DFT results

LiW3O9F [No. 9]; r²SCAN; energy of the self-trapped electron level below the conduction band edge 0.91 eV; stabilization energy due to electron self-trapping 0.36 eV; energy level below the CBM of an electron self-trapped on W 0.91 eV
K4Mo2O6S2·3H2O [No. 15]; r²SCAN; energy of the self-trapped electron level below the conduction band edge 1.80 eV; stabilization energy due to electron self-trapping 0.81 eV; energy level below the CBM of an electron self-trapped on Mo 1.80 eV
KLaNb4O12 [Pmn21]; r²SCAN; energy of the self-trapped electron level below the conduction band edge 0.69 eV; stabilization energy due to electron self-trapping 0.08 eV
defect spinel Zn2Ti3O8; r²SCAN; energy of the self-trapped electron level below the conduction band edge 0.81 eV; stabilization energy due to electron self-trapping 0.12 eV; energy level below the CBM of an electron self-trapped on Ti 0.81 eV
hafnium germanate (HfGeO4) [No. 1]; r²SCAN; energy of the self-trapped electron level below the conduction band edge 2.56 eV; stabilization energy due to electron self-trapping 1.16 eV; self-trapping energy of a metal- or metalloid-centered electron polaron 1.16 eV
TbMo2SbO9 [C2/c]; r²SCAN; energy of the self-trapped electron level below the conduction band edge 1.76 eV; stabilization energy due to electron self-trapping 0.72 eV
RbNaLiTlF6 [C2/c]; r²SCAN; energy of the self-trapped electron level below the conduction band edge 3.47 eV; stabilization energy due to electron self-trapping 1.50 eV; self-trapping energy of a metal- or metalloid-centered electron polaron 1.50 eV
Hf4As8O27 [No. 4]; r²SCAN; energy of the self-trapped electron level below the conduction band edge 3.07 eV; stabilization energy due to electron self-trapping 1.57 eV; self-trapping energy of a metal- or metalloid-centered electron polaron 1.57 eV
titanium(IV) nitrate (Ti(NO3)4) [No. 14]; r²SCAN+rVV10; energy of the self-trapped electron level below the conduction band edge 0.66 eV; stabilization energy due to electron self-trapping 0.31 eV
Li4WO5 [P-1]; r²SCAN; energy of the self-trapped electron level below the conduction band edge 1.88 eV; stabilization energy due to electron self-trapping 0.71 eV; energy level below the CBM of an electron self-trapped on W 1.88 eV
Rb2PaTaO6 [No. 74]; r²SCAN; energy of the self-trapped electron level below the conduction band edge 1.46 eV; stabilization energy due to electron self-trapping 0.52 eV; self-trapping energy of a metal- or metalloid-centered electron polaron 0.52 eV
Li2WO4·H2O [Cc]; r²SCAN; energy of the self-trapped electron level below the conduction band edge 2.79 eV; stabilization energy due to electron self-trapping 1.25 eV; energy level below the CBM of an electron self-trapped on W 2.79 eV